{"formula": "amorphous In-Ga oxide (In:Ga = 2:1)", "case": "O atom (bonded to 3 In and 1 Ga; 2.59 Å from the defect) (the higher in coupling of 2 such) at an O vacancy holding two H (charge 0; as two H on metals; the missing O was bonded to 1 In and 2 Ga; nearest metals Ga at 1.9 Å, Ga at 2.0 Å, In at 2.5 Å, In at 3.1 Å and In at 3.3 Å)", "xc": "LAK on r2SCAN geometries", "remark": "such values missed their lab check; a learned potential made the glass", "C_Q (e²qQ/h) of ¹⁷O [MHz]": 1.42}
{"formula": "amorphous In-Ga-Zn oxide (In:Ga:Zn = 3:2:1)", "case": "O atom (bonded to 2 Ga; to 1 In and 2 Ga without the defect; 3.69 Å from the defect) at interstitial H (charge -1; as a hydroxyl; nearest metals Ga at 2.3 Å, In at 2.5 Å, Ga at 2.5 Å, In at 2.6 Å and In at 2.9 Å)", "xc": "LAK on r2SCAN geometries", "remark": "such values missed their lab check; a learned potential made the glass; metals trap two of the electrons, and in HSE06 such forms are almost never as stable as charge +1; includes a lasting rearrangement of the glass", "C_Q (e²qQ/h) of ¹⁷O [MHz]": -4.43}
{"formula": "amorphous ternary oxide containing gallium and zinc in a mole ratio of 1 to 1", "case": "O atom (bonded to 3 Ga at 1.82 to 1.86 Å), quenched structure 7, no defects", "xc": "HSE06 on r2SCAN geometries", "remark": "such values missed their lab check; a learned potential made the glass", "C_Q (e²qQ/h) of ¹⁷O [MHz]": 5.62}
{"formula": "a-InGaZnO (In:Ga:Zn = 2:1:3)", "case": "O atom (bonded to 2 In, 1 Ga and 1 Zn; to 1 In, 1 Ga and 1 Zn without the defect; 2.62 Å from the defect) at interstitial H (charge -1; as H on metal; nearest metals Zn at 1.9 Å, In at 1.9 Å, Zn at 2.1 Å, Zn at 2.2 Å and In at 3.4 Å)", "xc": "HSE06 on r2SCAN geometries", "remark": "such values missed their lab check; a learned potential made the glass; usually not the lowest form at this charge; includes a lasting rearrangement of the glass", "C_Q (e²qQ/h) of ¹⁷O [MHz]": 3.62}
{"formula": "amorphous In-Ga oxide (In:Ga = 1:2)", "case": "O atom (bonded to 3 Ga; 2.83 Å from the defect) at an O vacancy holding two H (charge 0; as two H on metals; the missing O was bonded to 3 Ga; nearest metals Ga at 1.9 Å, Ga at 2.3 Å, Ga at 2.7 Å, Ga at 3.0 Å and Ga at 3.3 Å)", "xc": "LAK on r2SCAN geometries", "remark": "such values missed their lab check; a learned potential made the glass; includes a lasting rearrangement of the glass", "C_Q (e²qQ/h) of ¹⁷O [MHz]": 5.04}
{"formula": "amorphous In-Ga-Zn oxide (In:Ga:Zn = 1:2:1)", "case": "O atom (bonded to 1 In, 1 Ga and 2 Zn; to 1 In, 1 Ga and 1 Zn without the defect; 3.97 Å from the defect) at interstitial H (charge -1; as H on metal; nearest metals Ga at 1.6 Å, Zn at 2.2 Å, Zn at 2.6 Å, Ga at 3.1 Å and Ga at 3.2 Å)", "xc": "r²SCAN", "remark": "such values missed their lab check; a learned potential made the glass; usually not the lowest form at this charge; includes a lasting rearrangement of the glass", "C_Q (e²qQ/h) of ¹⁷O [MHz]": 4.75, "quadrupolar asymmetry": 0.52}
{"formula": "amorphous In-Zn oxide (In:Zn = 2:1)", "case": "O atom (bonded to 2 In and 2 Zn at 2.00 to 2.19 Å), defect-free, quenched sample 4", "xc": "HSE06 on r2SCAN geometries", "remark": "such values missed their lab check; a learned potential made the glass; the sign means little, as η is near 1", "C_Q (e²qQ/h) of ¹⁷O [MHz]": -2.49}
{"formula": "amorphous Ga-Zn oxide (Ga:Zn = 2:1)", "case": "O atom (bonded to 2 Ga and 1 Zn; 3.41 Å from the defect) at an O vacancy (charge 0; the missing O was bonded to 3 Ga; nearest metals Ga at 1.4 Å, Ga at 1.9 Å, Ga at 2.7 Å, Zn at 3.2 Å and Ga at 3.5 Å)", "xc": "LAK on r2SCAN geometries", "remark": "such values missed their lab check; a learned potential made the glass", "C_Q (e²qQ/h) of ¹⁷O [MHz]": 4.67}